First-principles data

Ni(CH3N(CH3)CH2CHN(CH3)CH3)Cl2 adsorbed on NiAl(110) terminated by both Al and Ni atoms
functional: rev-vdW-DF2
remark: some starts fell apart, so it may be short-lived
Ni-N bond length within the adsorbate: 2.09 Å
longest C-N bond length within the adsorbate: 1.51 Å
C-C bond length within the adsorbate: 1.53 Å
longest Ni-Cl bond length within the adsorbate: 2.49 Å

Ni(cyclo[CCHCHCHCH])(NO) adsorbed on Ni-terminated δ-Ni2Si(100) (axes b < a < c)
functional: rev-vdW-DF2
Ni-N bond length within the adsorbate: 1.78 Å
N-O bond length within the adsorbate: 1.20 Å